Simulation summary

| Crystal | Symmetry | Case | Method | Change in total magnetic moment of the cell on adding one Be atom [μB] |
|---|---|---|---|---|
| BNi3 | Pnma | Be at an interstitial site | DFT (LDA) | 0.00 |